Computed values

When Al2ScLaO6 [R32, no. 155] (external pressure of 7.5 GPa) is calculated with PET-OMat-S (machine-learned potential), the V/N is 10.1 A^3/atom.
When In5GaAs6 [P-4m2] (at 1 GPa) is calculated with MACE-MPA-0 (machine-learned potential), the V/N is 28.2 A^3/atom.
When NiFeB2 [Amm2, no. 38] is calculated with DFT (PBE), the V/N is 8.0 A^3/atom.
We ran r2SCAN meta-GGA on cubic BiLi3 [Fm-3m, no. 225] and found that its V/N is 18.6 A^3/atom.